{"compound": "PbZrSiO5", "space_group": "C2/c, monoclinic", "method": "r²SCAN shifted to the HSE06 gap with spin–orbit coupling", "direct absorption onset at α = 1 μm⁻¹ [eV]": 4.59, "theoretical energy difference ΔE (absorption onset minus band gap) [eV]": 0.28, "direct absorption onset at α = 10 μm⁻¹ [eV]": 4.83, "α_direct at λ = 589 nm [per μm]": 0.00, "η_max of an ideal 0.5 μm thick solar cell (direct transitions only) [%]": 0.0}
{"compound": "C4H24B2MgN4", "space_group": "P21212, orthorhombic", "method": "r²SCAN+rVV10 shifted to the HSE06 gap", "direct absorption onset at α = 1 μm⁻¹ [eV]": 7.75, "theoretical energy difference ΔE (absorption onset minus band gap) [eV]": 0.14, "direct absorption onset at α = 10 μm⁻¹ [eV]": 8.02, "α_direct at λ = 589 nm [per μm]": 0.00, "η_max of an ideal 0.5 μm thick solar cell (direct transitions only) [%]": 0.0}
{"compound": "C7H14Cl2N6OS2", "space_group": "P-1, triclinic", "method": "r²SCAN+rVV10 shifted to the HSE06 gap", "direct absorption onset at α = 1 μm⁻¹ [eV]": 4.06, "theoretical energy difference ΔE (absorption onset minus band gap) [eV]": 0.09, "direct absorption onset at α = 10 μm⁻¹ [eV]": 4.22, "α_direct at λ = 589 nm [per μm]": 0.00, "η_max of an ideal 0.5 μm thick solar cell (direct transitions only) [%]": 0.0}
{"compound": "C6H12O2N2", "space_group": "P-1, triclinic", "method": "r²SCAN+rVV10 shifted to the HSE06 gap", "direct absorption onset at α = 1 μm⁻¹ [eV]": 6.25, "theoretical energy difference ΔE (absorption onset minus band gap) [eV]": 0.24, "direct absorption onset at α = 10 μm⁻¹ [eV]": 6.64, "α_direct at λ = 589 nm [per μm]": 0.00, "η_max of an ideal 0.5 μm thick solar cell (direct transitions only) [%]": 0.0}
{"compound": "C10H20O3S2", "space_group": "P-1, triclinic", "method": "r²SCAN+rVV10 shifted to the HSE06 gap", "direct absorption onset at α = 1 μm⁻¹ [eV]": 5.78, "theoretical energy difference ΔE (absorption onset minus band gap) [eV]": 0.07, "direct absorption onset at α = 10 μm⁻¹ [eV]": 6.59, "α_direct at λ = 589 nm [per μm]": 0.00, "η_max of an ideal 0.5 μm thick solar cell (direct transitions only) [%]": 0.0}
{"compound": "AlTeBr", "space_group": "P21/c, monoclinic", "method": "r²SCAN+rVV10 shifted to the HSE06 gap", "direct absorption onset at α = 1 μm⁻¹ [eV]": 3.81, "theoretical energy difference ΔE (absorption onset minus band gap) [eV]": 0.19, "direct absorption onset at α = 10 μm⁻¹ [eV]": 4.12, "α_direct at λ = 589 nm [per μm]": 0.00, "η_max of an ideal 0.5 μm thick solar cell (direct transitions only) [%]": 0.2}
{"compound": "Rb(NH3)2I", "space_group": "C2/c", "method": "r²SCAN+rVV10 shifted to the HSE06 gap", "direct absorption onset at α = 1 μm⁻¹ [eV]": 4.84, "theoretical energy difference ΔE (absorption onset minus band gap) [eV]": 0.07, "direct absorption onset at α = 10 μm⁻¹ [eV]": 5.60, "α_direct at λ = 589 nm [per μm]": 0.00, "η_max of an ideal 0.5 μm thick solar cell (direct transitions only) [%]": 0.0}
{"compound": "bismuth pyrotitanate (Bi2Ti2O7)", "space_group": "Ima2, orthorhombic", "method": "r²SCAN shifted to the HSE06 gap", "direct absorption onset at α = 1 μm⁻¹ [eV]": 4.03, "theoretical energy difference ΔE (absorption onset minus band gap) [eV]": 0.28, "direct absorption onset at α = 10 μm⁻¹ [eV]": 4.10, "α_direct at λ = 589 nm [per μm]": 0.00, "η_max of an ideal 0.5 μm thick solar cell (direct transitions only) [%]": 0.0}
{"compound": "Ca4NdO(BO3)3", "space_group": "Cm, monoclinic", "method": "r²SCAN shifted to the HSE06 gap", "remark": "4f levels left out", "direct absorption onset at α = 1 μm⁻¹ [eV]": 6.73, "theoretical energy difference ΔE (absorption onset minus band gap) [eV]": 0.61, "direct absorption onset at α = 10 μm⁻¹ [eV]": 7.17, "α_direct at λ = 589 nm [per μm]": 0.00, "η_max of an ideal 0.5 μm thick solar cell (direct transitions only) [%]": 0.0}
{"compound": "Sm2MnTiO6", "space_group": "P21/c, monoclinic", "method": "r²SCAN+U shifted to the HSE06 gap", "remark": "4f levels left out", "direct absorption onset at α = 1 μm⁻¹ [eV]": 3.21, "theoretical energy difference ΔE (absorption onset minus band gap) [eV]": 0.10, "direct absorption onset at α = 10 μm⁻¹ [eV]": 3.43, "α_direct at λ = 589 nm [per μm]": 0.00, "η_max of an ideal 0.5 μm thick solar cell (direct transitions only) [%]": 2.7}
{"compound": "Na3PbIn3Br8", "space_group": "R-3m, rhombohedral", "method": "r²SCAN shifted to the HSE06 gap with spin–orbit coupling", "direct absorption onset at α = 1 μm⁻¹ [eV]": 3.34, "theoretical energy difference ΔE (absorption onset minus band gap) [eV]": 0.53, "direct absorption onset at α = 10 μm⁻¹ [eV]": 3.86, "α_direct at λ = 589 nm [per μm]": 0.00, "η_max of an ideal 0.5 μm thick solar cell (direct transitions only) [%]": 1.7}
{"compound": "Y2VO4(PO4)", "space_group": "I-4m2, tetragonal", "method": "r²SCAN shifted to the HSE06 gap", "direct absorption onset at α = 1 μm⁻¹ [eV]": 4.95, "theoretical energy difference ΔE (absorption onset minus band gap) [eV]": 0.28, "direct absorption onset at α = 10 μm⁻¹ [eV]": 5.30, "α_direct at λ = 589 nm [per μm]": 0.00, "η_max of an ideal 0.5 μm thick solar cell (direct transitions only) [%]": 0.0}